Simulation summary

Tl6TeS2 (P31m) was studied in HSE06, where its theoretical band gap equals 1.26 eV.
C18H22N4O4 (P-1) was studied in r²SCAN+rVV10, where its Pugh's ductility index (B/G) equals 2.12, its longitudinal wave speed c_L equals 4.78 km/s, its shear sound velocity equals 2.57 km/s, its Debye velocity equals 2.87 km/s, its Debye temperature T_D equals 417 K and its minimum lattice thermal conductivity κ_min equals 1.3 W/mK.
Within r2SCAN, Sr6Al7O16 (I-43d) is found to have a compression modulus of 100 GPa.
Within r2SCAN, CaAuSn (Pnma) is found to have a reflection dip wavelength λ_dip of 620 nm and a reflectance at the dip minimum of 47 %.
Within r²SCAN+rVV10, Hg2P2Se6 (C2/c) is found to have a stiffness coefficient c11 of 60.6 GPa, a stiffness coefficient c12 of 23.6 GPa, a stiffness coefficient c13 of 7.4 GPa, a stiffness coefficient c22 of 81.2 GPa, a stiffness coefficient c23 of 8.0 GPa and a stiffness coefficient c33 of 33.9 GPa.
Within r2SCAN, La2MgRh2 (Immm) is found to have a volume of 23.1 A^3/atom.
Within r2SCAN, Dy3Pd2Ga9 (Immm) is found to have a C_abs/V of a small sphere in water (400–700 nm) of 11 μm²/μm³ and a C_abs/V of a small sphere in water (700–1350 nm) of 3.5 μm²/μm³.
LiUBr6 (C2/c) was studied in r²SCAN+rVV10, where its separation of the two highest valence bands in the VBM spin channel equals 0.45 eV.
ScVFe2 (P4/mmm) was studied in r2SCAN, where its mean atoms-in-molecules (AIM) basin volume for Sc equals 11.2 Å^3, its mean atoms-in-molecules (AIM) basin volume for V equals 11.2 Å^3 and its mean atoms-in-molecules (AIM) basin volume for Fe equals 17.9 Å^3.
Within r²SCAN+rVV10 shifted to the HSE06 gap, RaSe3 (P-421m) is found to have a real part of the refractive index at 589 nm with the electric field perpendicular to c of 2.98 and a n (E ∥ c, λ = 589 nm) of 2.81.
Within r2SCAN, SrNiCuGa (R3m) is found to have an interband contribution to ε_2 at 0.5 eV of 21, an interband contribution to ε_2 at 0.75 eV of 13, an interband contribution to ε_2 at 1 eV of 11, an interband contribution to ε_2 at 1.25 eV of 14, an interband contribution to ε_2 at 1.5 eV of 8.7 and an interband contribution to ε_2 at 2 eV of 8.8.
CaLaCrTiO6 (Pc) was studied in r²SCAN+U shifted to the HSE06 gap, where its direct optical absorption onset E_onset at 1 μm⁻¹ equals 4.12 eV, its theoretical offset of the absorption onset above the band gap equals 0.51 eV, its direct optical absorption onset E_onset at 10 μm⁻¹ equals 4.32 eV, its absorption coefficient at 589 nm from direct transitions equals 0.00 per μm and its ideal solar cell efficiency for a 0.5 μm thick absorber with direct absorption only equals 0.0 %.
PbRuF6 (P-1) was studied in r²SCAN shifted to the HSE06 gap, where its n_∞ equals 1.74, its ε_∞ equals 3.04, its real part of the complex refractive index at 589 nm equals 1.83, its optical birefringence (λ → ∞) equals 0.081, its birefringence Δn at 589 nm equals 0.172 and its direct optical absorption onset E_onset at 1 μm⁻¹ equals 2.32 eV.
Within r2SCAN, Ca3Pd3Sn8 (C2/m) is found to have a number of electrons in occupied 4d states per Pd atom of 9.4, a DOS-weighted average of E − E_F over occupied Pd 4d states of -3.35 eV, a number of electrons in occupied 5s states per Sn atom of 1.6, a DOS-weighted average of E − E_F over occupied Sn 5s states of -7.27 eV, a number of electrons in occupied 5p states per Sn atom of 2.8 and a DOS-weighted average of E − E_F over occupied Sn 5p states of -3.15 eV.
Within r²SCAN shifted to the HSE06 gap, Zn3Ga2(SeO3)6 (P21/c) is found to have a n_∞ of 1.87, an ε_∞ of 3.49, a real part of the complex refractive index at 589 nm of 1.90, an optical birefringence (λ → ∞) of 0.084, a birefringence Δn at 589 nm of 0.091 and a V_d of 38.
Within r2SCAN, MgAl (P4/mmm) (remark: metallic, and in good metals electrons carry most of the heat) is found to have an electronic part of the thermal conductivity at 300 K derived from the electrical resistivity via the W–F law of 160 W/mK, a Pugh's ductility index (B/G) of 1.64, a longitudinal wave speed c_L of 6.97 km/s, a shear sound velocity of 4.04 km/s, a Debye velocity of 4.49 km/s, a Debye temperature T_D of 502 K and a minimum lattice thermal conductivity κ_min of 1.2 W/mK.